Calculated properties

Cs2CrBr2Cl2 (Cmce) was studied in r2SCAN+U+rVV10, where its fully spin-polarised energy range at the top of the valence band equals 1.83 eV and its conduction band edge splitting ΔE_c between spin channels equals 2.02 eV.
Within r2SCAN, Na3In3RhO8 (R-3m) is found to have a fully spin-polarised energy range at the top of the valence band of 0.22 eV and a conduction band edge splitting ΔE_c between spin channels of 1.98 eV.
Within r2SCAN+U, V2(PO4)(P2O7) (P-1) is found to have a fully spin-polarised energy range at the top of the valence band of 1.82 eV and a conduction band edge splitting ΔE_c between spin channels of 1.01 eV.
C30H22Cl4CuN8O4 (P-1) was studied in r2SCAN+rVV10, where its fully spin-polarised energy range at the top of the valence band equals 0.06 eV and its conduction band edge splitting ΔE_c between spin channels equals 0.46 eV.
K2NaPuF8 (I4/mmm) was studied in r2SCAN+U, where its fully spin-polarised energy range at the top of the valence band equals 0.11 eV and its conduction band edge splitting ΔE_c between spin channels equals 1.20 eV.
BaMgNiF7 (P21/c) was studied in r2SCAN+U, where its fully spin-polarised energy range at the top of the valence band equals 0.35 eV and its conduction band edge splitting ΔE_c between spin channels equals 1.48 eV.
Within r2SCAN, SmGd3Al4O12 (Pm) is found to have a fully spin-polarised energy range at the top of the valence band of 0.01 eV and a conduction band edge splitting ΔE_c between spin channels of 0.03 eV.
C16H14FeN6S4 (P-1) was studied in r2SCAN+rVV10, where its fully spin-polarised energy range at the top of the valence band equals 1.04 eV and its conduction band edge splitting ΔE_c between spin channels equals 0.08 eV.
Within r2SCAN, Ba2MnS3F2 (Pnma) is found to have a fully spin-polarised energy range at the top of the valence band of 0.94 eV and a conduction band edge splitting ΔE_c between spin channels of 1.03 eV.
Within r2SCAN+U, KTl2PuF6 (P-1) is found to have a fully spin-polarised energy range at the top of the valence band of 3.26 eV and a conduction band edge splitting ΔE_c between spin channels of 0.07 eV.
CrUF6 (C2/m) was studied in r2SCAN+U, where its fully spin-polarised energy range at the top of the valence band equals 5.28 eV and its conduction band edge splitting ΔE_c between spin channels equals 0.94 eV.
Tl2NpCl6 (P21/c) was studied in r2SCAN+U, where its fully spin-polarised energy range at the top of the valence band equals 0.35 eV and its conduction band edge splitting ΔE_c between spin channels equals 0.62 eV.